First-principles data

Compound  Symmetry  System  Method  Mean density of states in a window of roughly ±0.2 eV centred on EF [states/eV per atom]
AlGa3N2As2  P3m1  under 4 GPa  PBEsol+D3(BJ)+SOC  0.086